Computed values

Ba3As5PN8O6 (space group P1)
functional: DFT (r2SCAN)
heat of formation: -1.10 eV per atom

Ti2CoRuPt2Al2 (space group C222)
functional: DFT (r2SCAN)
DOS near EF (about ±0.4 eV): 0.409 states/eV per atom
spin polarization around the Fermi energy: 7.66 %
max. Γ phonon freq. (computed cell): 363.6 cm⁻¹
largest on-site spin moment: 1.651 μ_B

Na2HgS2 (space group I4/mmm)
functional: DFT (r2SCAN)
mean atomic volume: 25.8 Å³/atom

Mg3Au2Cu (space group Cmmm)
functional: PET-OMat-S (machine-learned potential)
remark: without LO-TO splitting
highest optical phonon frequency at Γ: 275 cm⁻¹

ordered CuInS0.5Te1.5 (space group C2)
functional: DFT (r2SCAN)
me*: 0.06 m0

ZrRuSe (space group F-43m)
functional: hybrid DFT (HSE06)
calculated smallest direct gap: 0.662 eV

ordered Pb2Cd0.5Hg0.5S2Se (space group P1)
functional: DFT (LDA)
calculated electronic band gap: 0.00 eV

ZnIn2S2Se2 (space group P1), at 8 GPa
functional: hybrid DFT (HSE06)
mean atomic volume: 22.2 Å³/atom